LAK ΔSCF on r2SCAN geometries run on amorphous In-Zn oxide (In:Zn = 1:1), metal with a share of the trapped electrons at interstitial H (charge -1; with two electrons trapped on metals) (remark: not checked against measurements; a learned potential made the glass; most sites may ionize in a larger cell; most sites include a lasting rearrangement of the glass; most sites are probably less stable than at charge +1) finished: Zn 2p ΔBE spread (1σ over the 13 selected sites that are Zn) = 0.24 eV
r2SCAN ΔSCF run on amorphous oxide with a metal composition of In:Ga:Zn = 2:3:1, nearest metal to an H on metal at interstitial H (charge -1) (remark: not checked against measurements; a learned potential made the glass; some sites include a lasting rearrangement of the glass; most sites probably have a lower form) finished: Zn 2p ΔBE spread (1σ over the 6 selected sites that are Zn) = 0.38 eV
r2SCAN ΔSCF run on amorphous oxide with a metal composition of In:Ga:Zn = 3:1:2, metal atom (of those within 4 Å) whose 1s level changes most at an O vacancy (charge +2) (remark: not checked against measurements; a learned potential made the glass; some sites include a lasting rearrangement of the glass) finished: Zn 2p ΔBE spread (1σ over the 12 selected sites that are Zn) = 0.28 eV
LAK ΔSCF on r2SCAN geometries run on amorphous oxide of Ga and Zn in the atomic ratio 1:1, nearest metal to an H on metal at an O vacancy holding one H (charge +1) (remark: not checked against measurements; a learned potential made the glass; some sites include a lasting rearrangement of the glass) finished: Zn 2p ΔBE spread (1σ over the 10 selected sites that are Zn) = 0.26 eV